[ωB97X-D3(BJ)] the transition state of the gas-phase ligand exchange CrO2Cl2 + SiH2I2 → CrO2ClI + SiH2ClI, singlet path: forming Si–Cl bond length = 2.27 Å, Mayer bond order of the developing silicon–chlorine bond = 0.72
[ωB97X-D3(BJ)] the transition state of the gas-phase protolysis SiHCl3 + PH3 → PH2SiHCl2 + HCl, singlet path: length of the breaking Si–Cl bond = 2.94 Å, bond order (Mayer) of the Si–Cl bond undergoing cleavage = 0.25, length of the breaking H–P bond = 1.51 Å, bond order (Mayer) of the H–P bond undergoing cleavage = 0.69, forming Si–P bond length = 2.25 Å, Mayer bond order of the developing silicon–phosphorus bond = 0.91
[ωB97X-D3(BJ)] product complex (PC) for the ligand exchange NiCl2(g) + SiH2I2(g) → NiClI(g) + SiH2ClI(g), total spin 1: r(Si–Cl) for the bond made in the reaction = 2.02 Å, Si–Cl Mayer BO (bond made in the reaction) = 1.23